{"compound": "Mg3Cu3Ge", "space_group": "R-3m", "method": "HSE06", "calculated band gap [eV]": 0.00}